DFT results

Ba2Si3O8 (space group P21), N on O's site by r2SCAN, against HSE06's band edges → donor ionization energy 6.22 eV, deepest defect level measured from the nearest band edge 2.16 eV, depth of the impurity acceptor level above the top of the valence band 2.16 eV
copper(II) nitrate (space group Fdd2, orthorhombic), (101) facet by r2SCAN+U+rVV10 (remark: perhaps lowered by a distortion) → surface energy σ 0.35 J/m2
Y$_2$Be$_2$SiO$_7$ (space group P2$_1$, monoclinic) by HSE → calculated energy gap 6.22 eV
Na$_2$ZnSiSe$_3$S (space group P$\bar{4}$m2, tetragonal) by r2SCAN+rVV10 → bulk modulus K 35 GPa
Al$_2$SiO$_5$ (space group C2/c, monoclinic) by r2SCAN+rVV10 → bulk modulus K 259 GPa [measured: Al2SiO5 (sillimanite, Pnma): bulk modulus = 170.8 GPa (298 K, adiabatic, isotropic average)]
RbSrBO$_3$ (space group P2$_1$3, cubic) by r2SCAN+U ΔSCF, scaled to measurement → predicted lowest Ce³⁺ 4f → 5d excitation energy 2.89 eV
yttrium gallium telluride Y$_5$GaTe$_4$ (space group P$\bar{1}$, triclinic) by r2SCAN+rVV10 → volume per atom 28.5 Å3/atom
CaIn2S4 (space group Pnma) by HSE → calculated smallest direct gap 2.99 eV [measured: CaIn2S4 (Fd-3m): optical gap = 2.03 eV (powder, direct, hydrothermal microspheres, UV-Vis DRS Tauc plot)]
PtSnSbS$_4$Cl$_3$ (space group P$\bar{1}$, triclinic) by r2SCAN+rVV10 → magnetic moment 0.00 Bohr magnetons per atom
copper titanate (space group P$\bar{1}$, triclinic) by PET-OMat corrected by r2SCAN+U, by classical dynamics → activation energy for O diffusion with 2% O vacancies from MD with a DFT-corrected potential 0.86 eV, log10 O self-diffusivity (or upper limit) in MD simulations with a DFT-corrected force field at T = 1200 K and 2% O-site vacancy concentration -7.95 cm²/s, log O-ion conductivity (or upper bound) at 1200 K with 2% O vacancies -2.32 log₁₀ of S/cm
Zr$_2$TeS$_3$ (space group P$\bar{3}$m1, trigonal) by r2SCAN+rVV10 → heat of formation -1.59 eV atom⁻¹
Lu$_2$Os intermetallic (space group I4/mmm, tetragonal) by r²SCAN → volume per atom 23.1 Å3/atom
nickel gold boride Ni$_5$AuB$_4$ (space group C2/m, monoclinic), (001) facet, slab: large by r²SCAN → E$_{ad}$ of H using r²SCAN -0.64 eV, E$_{ad}$ of S using r²SCAN -1.86 eV, r2SCAN-calculated ΔΔE_ads(H − S) 1.22 eV
strontium lanthanum oxide SrLa$_2$O$_4$ (space group I$\bar{4}$2d, tetragonal) by r²SCAN → calculated smallest direct gap 4.31 eV
TiGeO$_4$ (space group Pmma, orthorhombic) by r2SCAN+U → bulk modulus K 199 GPa
CuGeAsS (space group Pca2$_1$, orthorhombic) by r²SCAN → density 5.03 g cm⁻³, decomposition energy ΔE$_d$ (compound minus competing phases) 21 meV atom⁻¹, cohesion energy 3.64 eV atom⁻¹